Simulation summary

We ran HSE06 on h-barium titanate and found that its net magnetic moment is 0.00 μB/atom.
We ran optB86b-vdW on Th2TeI2 in R-3m and found that its depth of a free layer's highest filled level below the vacuum's is 4.17 eV, its step in the vacuum level across a free layer is 0.00 eV, its theoretical excess of a free layer's band gap over the crystal's is 0.00 eV, its net moment of a free layer is 0 μB per nm² and its exfoliation energy is 19.2 meV/Å².
When CsLiAuSCl in Pnma is calculated with r²SCAN, the volume is 32.2 Å³/atom.
When AuKRb2Se2 in R3m is calculated with r2SCAN+rVV10, the energy above competing phases is 14 meV/atom.
We ran r²SCAN on OsAg2Br6 in R-3 and found that its volume is 28.2 Å³/atom.
When VMgSi2O6 in R3 is calculated with r2SCAN+U, the bulk modulus is 218 GPa.
When OsYbB2 in Pnma is calculated with r²SCAN, the volume is 12.0 Å³/atom.
When β-calcium nitride is calculated with r2SCAN+rVV10, the volume is 17.9 Å³/atom.
When Zn3Rb2TeS3 in Cc is calculated with HSE06, the theoretical least direct gap is 3.48 eV.
When Ir2RbSi2 in I4/mmm is calculated with r²SCAN, the net magnetic moment is 0.00 μB/atom.
We ran r2SCAN+U on HfFe2MnCo2O8 in C2/m and found that its largest atomic moment is 4.20 μB, its magnetisation is 0.65 T and its lead of parallel spins over the best other order is -74.8 meV per magnetic atom.
We ran PBEsol on ZnLiF3 in Pnma and found that its volume is 10.3 Å³/atom.
We ran r²SCAN on Ta9C3H8 in P3m1 and found that its volume is 9.9 Å³/atom.
When WCoBaO6 in P312 is calculated with r2SCAN+U, the density is 6.16 g/cm³ and the energy above competing phases is 121 meV/atom.
When CsFeCrTe2 in I-4m2 is calculated with r2SCAN+rVV10 (remark: the magnetic order is undecided), the net magnetic moment is 0.20 μB/atom.
We ran r2SCAN+U on FeLi2GeO4 in I212121 and found that its largest atomic moment is 3.33 μB, its magnetisation is 0.00 T and its lead of parallel spins over the best other order is -3 meV per magnetic atom.
We ran r²SCAN on Nb5SnSe8 in C2/m and found that its formation energy is -0.85 eV/atom.
We ran r2SCAN+rVV10 on Sr2CaBr6 in Pbcn and found that its volume is 35.2 Å³/atom.
We ran r2SCAN+U on CoScF6 in P21/c and found that its energy above competing phases is 13 meV/atom.
We ran HSE06 on Al2MnTe4 in I-42m and found that its theoretical least direct gap is 2.08 eV.
We ran r²SCAN on Sc2Sb in P4/nmm and found that its largest atomic moment is 0.32 μB, its magnetisation is 0.07 T, its size of the spin polarisation at Fermi level is 11 % and its lead of parallel spins over the best other order is 2 meV per magnetic atom.
We ran PBE on Cu3SiSe4 in I-42m and found that its net magnetic moment is 0.00 μB/atom.
We ran PBEsol, harmonic on CdRbP in P63/mmc (element: Rb) and found that its lowest optical phonon at Γ (negative if imaginary) by PBEsol is 44 cm⁻¹, its highest phonon at Γ without the LO shift by PBEsol is 272 cm⁻¹, its lowest phonon among the waves that double the cell (negative if imaginary) by PBEsol is 27 cm⁻¹, its most imaginary phonon (negative, or 0 if there is none) by PBEsol is 0 cm⁻¹, its top of the phonon spectrum by PBEsol is 322 cm⁻¹ and its mean phonon frequency by PBEsol is 128 cm⁻¹.
When FeBa2P2 in Ibam is calculated with r²SCAN, the formation energy is -0.97 eV/atom.